Calculations on Co substitution for W at the (114)[1-10] symmetric tilt GB in C11b-type WSi2 (W substitutional site, 2.5 Å off the boundary plane, 1 solute/0.82 nm²) with r2SCAN (remark: not checked against measurements) yield a segregation energy from substitutional solution in the WSi2 bulk (negative when the solute is bound) of -0.48 eV.